Crystal, Space group, System, Theory, Remark, Ionization potential [eV]
Pb2O3 (lead sesquioxide), "P21/c, #14", "(001) surface, film 14.4 angstroms in thickness", r²SCAN, -, 5.76
InGaS2Se, Cm, "(010) surface, 3.8 Å film", GGA-PBEsol, -, 5.95
ordered InP0.5Sb0.5, "Cm, #8", "(010) surface, film 6.6 angstroms in thickness", HSE, -, 5.24
SrGe2 (strontium digermanide), "R-3m, #166", "(11-20) surface, film 8.2 angstroms in thickness", PBEsol+D3(BJ), -, 2.99
Ga3NPSb, "P3m1, #156", "(11-20) surface, film 5.6 angstroms in thickness", r²SCAN+SOC, -, 5.03
KLiS, "P63/mmc, #194", "(11-20) surface, film 4.2 angstroms in thickness", LDA, -, 3.87
InGaSe3, P21/m, "sheet, 4 layers", HSE12, -, 6.73
CsAlSe2, "C2/c, #15", "(001) surface, film 16.6 angstroms in thickness", WC, -, 5.00
In2Ga2S3Se, Cm, "sheet, 2 layers", HSE06@PBE, doubtful, 6.49
Cs2RuCl6, Fm-3m, "(110) surface, 10.7 Å film", r²SCAN+D3(BJ), -, 5.95
scheelite-type yttrium orthovanadate, -, "(101) surface, film 13.7 angstroms in thickness", r²SCAN+rVV10, -, 6.15
MgAgCl3, "P21/m, #11", "(110) surface, film 13.1 angstroms in thickness", GGA-PBEsol, -, 6.71
In2Al3Sb5, I-4m2, "(100) surface, 4.5 Å film", MGGAC, -, 5.53
CsVCl6, "C2/m, #12", "(010) surface, film 6.9 angstroms in thickness", HSE03, -, 7.75
KLi2LuSb2, "P-3m1, #164", "(11-20) surface, film 6.9 angstroms in thickness", HSEsol, -, 4.01
WMoS2Se2, "C2/m, #12", "isolated sheet, N = 2 layers", rVV10, -, 5.87
SrMg2As2, P-3m1, "(10-11) surface, 6.8 Å film", HSE, -, 4.24
MgHg2S3, "Imm2, #44", "(010) surface, film 18.4 angstroms in thickness", optB86b-vdW, -, 6.14
LiAlP2S6, -, "point defect Pb_{P} in a sheet, site fraction 1/8", r²SCAN, -, 6.52
ordered Hg0.25Zn0.75Se, "P3m1, #156", "(11-20) surface, film 8.1 angstroms in thickness", optB88-vdW, -, 5.93
ScVO4, P2/c, "(010) surface, 10.4 Å film", r²SCAN+rVV10, -, 7.95
KLi2Sb, -, "(010) slab, ca. 14 Å thick, in the ordered crystal's own setting, outermost Li sites occupied by In", HSE, -, 4.19
CsK2At3, "P-3m1, #164", "(10-10) surface, film 9.0 angstroms in thickness", LDA, -, 4.69
YMoN3, "Ama2, #40", "(100) surface, film 5.6 angstroms in thickness", GGA-PBEsol, -, 4.35
Ta2TiSiC4, "P3m1, #156", "(11-20) surface, film 4.9 angstroms in thickness", HSE, -, 4.42
Al2O3 (alumina), "P21/c, #14", "(001) surface, film 5.0 angstroms in thickness", GGA-PBEsol, -, 6.94
ordered PbS0.5Te0.5, "C2/m, #12", "(001) surface, film 7.2 angstroms in thickness", r²SCAN+rVV10, -, 4.13
InAl2P2As, P63mc, "(10-10) surface, 3.5 Å film", HSE, -, 5.51
SrCa2N2, "P-3m1, #164", "(11-20) surface, film 9.8 angstroms in thickness", mBEEF, -, 3.00
Rb2PdF3Cl, "Amm2, #38", "(110) surface, film 8.9 angstroms in thickness", r²SCAN+SOC, -, 4.88
Cs2HfCl4Br2, "C2/m, #12", "(100) surface, film 6.4 angstroms in thickness", HSE, -, 6.79
BaMg2As2, "I4/mmm, #139", "(100) surface, film 8.6 angstroms in thickness", GGA-PBEsol, -, 3.75